Calculated properties

CsScS2 (space group R-3m), neutral S vacancy, 28-atom cell, from the pure elements; r2SCAN; defect formation enthalpy ΔHf 4.67 eV
orthorhombic RhTiAs (space group Pnma), Hf-on-Ti substitution, site fraction 1/8; WC (remark: doubtful: it includes the strain energy of another functional's geometry); ΔE_sub -0.25 eV
GaAuZr, (110)-oriented film, t ≈ 13 Å, outermost Ga atoms replaced with Tl; LDA; E_vac − EF 4.42 eV
tetragonal AlNiScN (space group P4/nmm); r2SCAN; electronic DOS in a window of about ±0.2 eV centered on the Fermi energy 0.379 states/eV per atom
tetragonal Ni4Te3SO4 (space group I4mm); AM05 (remark: doubtful: it includes the strain energy of another functional's geometry); enthalpy of mixing ΔH_mix from the P4/nmm end members NiTeO and NiSO -6.348 meV atom⁻¹
monoclinic Co2La4Mg3 (space group P2/m), (110) surface, thickness t = 9.9 Å; HSE06; electronic DOS in a window of about ±0.2 eV centered on the Fermi energy 0.669 states/eV per atom
rhombohedral Pb2CGe (space group R3m), (11-20) surface, thickness t = 6.1 Å; LDA; E_vac − EF 3.58 eV
rhombohedral MoBaF6 (space group R-3m), (11-20) surface, thickness t = 3.7 Å; PBEsol+SOC; E_vac − E_VBM 4.81 eV
orthorhombic B3P2As (space group Pmm2), neutral B vacancy (site 3 of 4), 24-atom host supercell, chemical potentials taken from the elemental phases; SevenNet-l3i5 (machine-learned potential); defect formation enthalpy ΔHf 1.52 eV
monoclinic Cs4Sb2O5 (space group Cm), neutral Sb vacancy (site 2 of 2), 44-atom host supercell, chemical potentials taken from the elemental phases; TM (remark: doubtful: it includes the strain energy of another functional's geometry); defect formation enthalpy ΔHf 7.16 eV
orthorhombic Sn2In2Sr3 (space group Immm); SG4 (remark: doubtful: it includes the strain energy of another functional's geometry); E_f -0.57 eV atom⁻¹
orthorhombic Al2Cu3Y (space group Cmcm); r2SCAN; cell parameter a 9.479 Å; unit cell dimension b 7.958 Å; c 5.177 Å
monoclinic TaZrHf2S8 (space group P2/m), Nb-on-Hf substitution (site 1 of 2), site fraction 1/4; rev-vdW-DF2 (remark: doubtful: it includes the strain energy of another functional's geometry); ΔE_sub 1.89 eV
MnCu2Al Heusler alloy (space group Fm-3m); HSE06; calculated E_gap 0.00 eV; vs measured: band gap = 0 eV (Heusler, metallic, no gap)
orthorhombic Al6AgCu2Co6 (space group Fmmm); MACE-MPA-0 (machine-learned potential) (remark: doubtful: it relaxed to a cell whose proportions differ from the given one's by over 8%); cell volume per atom 12.5 Å³/atom
CuC3NH4I, two-dimensional (2D) nanosheet; HLE17; E_vac − E_VBM 5.99 eV
orthorhombic AlZnLa (space group Pnma); HSE06; electronic DOS in a window of about ±0.4 eV centered on the Fermi energy 0.405 states/eV per atom
SrPo (space group Fm-3m), (001) surface, 10.1 Å film; HSE06; electron affinity χ 2.28 eV
tetragonal Zn4Cu3PdLa2 (space group P-4m2), Au-on-Cu substitution (5-fold site), site fraction 1/12; r2SCAN; electronic DOS in a window of about ±0.4 eV centered on the Fermi energy 0.636 states/eV per atom
CaPtZnAl2 (space group I4mm), neutral O interstitial, 25-atom cell, from the pure elements; r2SCAN; defect formation enthalpy ΔHf -3.61 eV
Ir3Co (space group R-3m), (11-20) surface, 8.0 Å film; r2SCAN; net magnetization 0.62 μB/atom
Cd2Hg3S3Se2 (space group Imm2), (010) surface, 8.5 Å film; LDA (remark: doubtful: it includes the strain energy of another functional's geometry); surface energy σ 0.37 J m-2
Ni3CuSn3 (space group Cm), (010) surface, 4.0 Å film; HSE06; E_vac − EF 4.63 eV
tetragonal ScLiK2Cl6 (space group I4/m); r2SCAN; calculated lowest direct bandgap 4.354 eV